[r2SCAN] As3K4PSi2 (space group #8): transverse speed of sound in a polycrystal = 2.169 km/s, elastic Debye temperature = 234.1 K
[PBEsol] As4BeSn2Zn (space group #82): hole mass (harmonic mean over directions) = 0.079 m_e, shear modulus (Hill average) = 37.34 GPa, Young's modulus (Hill average) = 93.82 GPa, elastic constant C11 = 97.06 GPa, elastic constant C12 = 48.20 GPa
[r2SCAN] (100) SeTi2 surface (space group #12), 13.7 Å thick film: density of states within about 0.2 eV of the Fermi level = 0.927 states/eV per atom
[v2-sregTM] Se2V (space group #64), 2D slab, thickness of 2 layers: largest spin moment on one atom = 1.028 μB
[PET-MAD-S 1.6 (machine-learned potential)] ordered YTe0.5S0.5 (space group #194): volume = 25.0 Å³/atom
[HSE03] (0001) PPt6Y2 surface (space group #166), 11.3 Å thick film: density of states within about 0.2 eV of the Fermi level = 0.181 states/eV per atom
[EAM (force field)] (010) Mo3Ti surface (space group #71), 6.6 Å thick film: surface energy = 1.95 J/m2
[PBEsol] (010) GaIn3P3Sb surface (space group #38), 16.7 Å thick film: ionization energy = 4.56 eV
[rVV10] Pd2PtSe3Te3 (space group #146), 2D slab, 1 monolayer (remark: doubtful): ionization energy = 4.82 eV
[MS0] Ti3In3Al2 (space group P-62m), (10-10) surface, 6.4 Å film: density of states within about 0.2 eV of the Fermi level = 0.803 states/eV per atom
[PBEsol] Ta5S8, Mo substituting for Ta (site 1 of 3) in a sheet, 1 in 10: substitution energy = 0.56 eV
[PBEsol] (010) Cd3Mg2Se2Te3 surface (space group #8), 6.7 Å thick film: electron affinity = 3.67 eV
[r²SCAN+D3(BJ)] MoAl2 (space group Cmcm), (001) surface, 11.0 Å film: work function = 4.30 eV
[PBEsol] (11-20) CoCu3Pt3 surface (space group #160), 5.3 Å thick film: mean distance to the nearest neighbour = 2.456 Å, distance between the film's outermost nuclei = 4.139 Å, shortest distance between two atoms = 2.204 Å
[rVV10] BaFSbSe2 (space group #14), sodium replacing barium, 1 out of 8: substitution energy = 3.98 eV
[HISS] (10-10) Au3Sr surface (space group #166), 12.1 Å thick film: density of states within about 0.2 eV of the Fermi level = 0.244 states/eV per atom